Computed values

When the band of the antisymmetric C-H stretch of CH2 bonded to two C (mixed with the antisymmetric C-H stretch of CH2 bonded to C and Si; one mode per cell) at the reacting site after the step O-H* + Si(nPr)(OMe)3 → O-Si(nPr)(OMe)2* + MeOH on OH-terminated amorphous SiO2 (4.1 OH nm⁻²) (in-plane cell area of 1.5 nm²) is calculated with GGA-PBEsol (remark: such values missed their lab check in r2SCAN+rVV10; one small patch, and a learned potential made the glass; the product may have lower forms), the harmonic wavenumber is 2988 cm-1. We ran rev-vdW-DF2 on the band of the wag of SiH2 bonded to C and Si (mixed with the rock of CH3 bonded to Si; one mode per cell) at the reacting site after the step SiH3CH3(g) → SiH2CH3* + H* (at the two atoms of one dimer (bare Si and bare Si)) on clean Si(001)-2×1 (2.4 nm² cell) (remark: the product may have lower forms) and found that its harmonic wavenumber is 649 cm-1. When Si on Hf's site next to Zr on Hf's site in monoclinic HfO2 in P21/c (charge 0, C1 symmetry, local vibrational mode: the 2nd highest of 2, mainly a stretch of O-Si) is calculated with RPBE at r2SCAN's lattice (remark: its lab check passed, but had no case like this; the structure may be metastable in r2SCAN; may lie within the host's longitudinal optical band), the harmonic wavenumber is 827 cm-1. We ran r²SCAN on interstitial O next to interstitial O in beta-Si3N4 in P63/m (charge 0, C1 symmetry, local vibrational mode: the 2nd highest of 2 found about its light atoms, in a phonon gap) (remark: its lab check passed, but had no case like this; further local modes may be missing; may lie within the host's longitudinal optical band) and found that its harmonic wavenumber is 774 cm-1 and its harmonic wavenumber (¹⁵N in place of ¹⁴N at the defect's N) is 766 cm-1.